W2ReSi2 (space group P4/mbm) by PET-OMAD, Reuss's bound at 300 K (on a structure that the potential relaxed and DFT didn't) => KR (300 K, MLIP) 261 GPa
NaNbSe2 (space group P6_3/mmc, no. 194) by PET-OMAD, Reuss's bound at 300 K (on a structure that the potential relaxed and DFT didn't) => KR (300 K, MLIP) 60 GPa